When gaseous BCl2(hmds) (name: (bis(trimethylsilyl)amino)dichloroborane) is calculated with binary-encounter-Bethe (BEB) theory on G0W0 levels//ωB97X-D3(BJ) (remark: not checked against measurements), the electron ionization (EI) cross-section peak energy is 70 eV.
We ran transition-state theory on RPBE with r2SCAN+rVV10's prefactor on a single W adatom on W(110) with Mg in a quarter of its top layer (remark: not checked against measurements; the added element's arrangement is assumed; the prefactor is assumed, and may be tenfold off) and found that its adatom-surface atom exchange rate per path at 25 °C is 4.7e-27 s⁻¹, its adatom-surface atom exchange rate per path at 100 °C is 3.4e-19 s⁻¹, its adatom-surface atom exchange rate per path at 250 °C is 3.1e-10 s⁻¹ and its adatom-surface atom exchange rate per path at 400 °C is 2.9e-05 s⁻¹.
We ran transition-state theory on r2SCAN+rVV10 on the reaction O-H* + ZnEt2 → O-ZnEt* + C2H6 (first ligand exchange) on hydroxylated α-Al2O3(0001), with 5.1 terminal OH and 5.1 bridging OH per nm² (1.37 nm² cell) (remark: this method missed its lab check on barriers) and found that its lg(k/s⁻¹) for passage over the barrier from the adsorbed state at 100 °C is 5.3, its lg(k/s⁻¹) for passage over the barrier from the adsorbed state at 200 °C is 6.7, its lg(k/s⁻¹) for passage over the barrier from the adsorbed state at 300 °C is 7.6 and its lg(k/s⁻¹) for passage over the barrier from the adsorbed state at 400 °C is 8.2.
We ran DFT (r2SCAN) on a Zn atom (bonded to 5 O; to 4 O without the defect; 2.74 Å from the defect) at an O vacancy (charge +2; the missing O was bonded to 4 Zn; nearest metals Zn at 2.3 Å, Zn at 2.5 Å, Zn at 2.7 Å, Zn at 2.7 Å and Ga at 3.3 Å) in Ga-Zn-O in the amorphous phase (Ga:Zn at. ratio 1:1) (remark: not checked against measurements; a learned potential made the glass; without the cell's charged background, about 0.2 eV higher per unit of positive charge; with the core hole its sign may differ) and found that its Zn 1s XPS binding energy shift (initial-state approximation) referenced to the mean of all Zn sites in the defect-free film is 0.61 eV and its defect-induced initial-state shift in the Zn 1s binding energy of the same atom is 0.40 eV.
When the reaction Co(CH2CHCH2)(CO)3* → Co(CH2CHCH2)(CO)2* + CO* on Si-terminated CoSi2(111) whose surface already holds 6.1 CH2CHCH2 per nm² (in-plane cell area 1.49 nm²) is calculated with rev-vdW-DF2 (remark: this method missed its lab check on clean surfaces' barriers; the surface itself rearranges; a lower path may have been missed), the reaction barrier measured from the adsorbed reactant is 1.35 eV and the E_a,app (from the gas-phase reactant) is 0.84 eV.
We ran r2SCAN ΔSCF on r2SCAN+rVV10 geometries on an F atom (in C5H3F6O2; bonded to C; one of 6 alike) of reacted hexafluoroacetylacetone (enol) (turned into C5H3F6O2 (with H from the slab, on Si)) on H-capped Si(110) with H bonded 1:1 to the top-layer Si atoms (adsorbed at an areal density of 0.80/nm²) (remark: its lab check passed, but had no case like this; other products may be lower) and found that its BE(F 1s) relative to E_vac of the surface prior to adsorption (single-line experimental calibration) is 693.01 eV.
We ran HISS on an O vacancy with 2 N in place of 2 O beside it near the interface of orthorhombic Hf0.5Zr0.5O2(100) on amorphous Al2O3 (d_int = 0.0 Å (in a-Al2O3, from interface #1)) (remark: one site in one model; involves a charge at which two N have bonded as N2 or its anion; the defect moves or rebonds away from this site; includes a wider rearrangement of the stack; the same calculation in HSE06 missed its lab check) and found that its trap level E_t(+2/0) referenced to E_V of orthorhombic Hf0.5Zr0.5O2 is 4.20 eV.
We ran LDA on r2SCAN+rVV10 geometries on a vacuum-separated Hf0.5Zr0.5O2 (111) slab containing 6 cation planes and constructed from the non-centrosymmetric orthorhombic structure (space group Pca2_1) (P ∥ c, Hf/Zr layer-ordered, 1×2 supercell, passivated by 2 OH⁻ on the +P face and 2 H⁺ on the −P face, 2 Y_Hf + 1 V_O per 91 Å², dopants in the top cation layer of the −P face) (remark: not checked against measurements; includes a lasting rearrangement of the host; sensitive to the arrangement of H) and found that its change in vacuum-level offset upon doping (positive-polarization face minus negative-polarization face) is 0.50 eV.
When an ordered monolayer of the sulfonic acid C8H18O3S (R-SO3H → RSO3* + H*, R = octyl, H* on a surface anion) on bare rutile GeO2(110) (2.8 molecules per nm², 1 per cell) is calculated with r2SCAN+rVV10 on rev-vdW-DF2 geometries (remark: this kind of calculation missed its lab check; sensitive to the slab's thickness; such changes were mostly too negative), the ΔWF upon coating (vacuum-level offset, band bending not included) is -1.92 eV.
We ran DFT-PBEsol on Mg diffusion along the Σ7(321)[-111] STGB in fcc Rh (remark: the same calculation in r2SCAN missed its lab check) and found that its E_m of the substitutional Mg–Rh vacancy pair along [-111] is 1.32 eV, its E_m of the substitutional Mg–Rh vacancy pair along [1-45] is 1.63 eV, its migration energy of the Mg interstitial or interstitialcy along [-111] is 1.58 eV and its migration energy of the Mg interstitial or interstitialcy along [1-45] is 1.58 eV.
When the recoil ejection of Ni from the surface of uncovered Ni(110) substrate (primary knock-on atom: outermost Ni with 7 Ni–Ni bonds to the surface, 5.728 eV along the outward normal, 0.68 nm² simulation cell, 0 K, one trajectory) is calculated with r2SCAN molecular dynamics, the atomic-sphere magnetic moment of the Ni at t = 13.68 fs is 1.09 μB, the atomic-sphere magnetic moment of the Ni at t = 25.4 fs is 1.15 μB, the atomic-sphere magnetic moment of the Ni at t = 41.56 fs is 1.27 μB, the atomic-sphere magnetic moment of the Ni at t = 60.96 fs is 1.44 μB, the atomic-sphere magnetic moment of the Ni at t = 80.51 fs is 1.50 μB and the atomic-sphere magnetic moment of the Ni at t = 109.64 fs is 1.56 μB.
When a vacuum-separated HfO2 (101) slab containing 8 cation planes and constructed from the non-centrosymmetric orthorhombic structure (space group Pca2_1) (polarization along c, fluorine substituted for oxygen 2:1 on both surfaces, 3 O replaced per surface per 36 Å² cell) is calculated with LDA on r2SCAN+rVV10 geometries (remark: not checked against measurements; includes the effect of the field from its faces' net charge; it may have no barrier to the lower form; only metastable), the surface excess energy per unit area, averaged over the top and bottom surfaces and referenced to the crystal and free HF and H2O at 0 K is -0.805 J m⁻² and the energy measured from bulk monoclinic (P21/c) and reservoirs of free HF and H2O at 0 K is -179.9 meV per cation.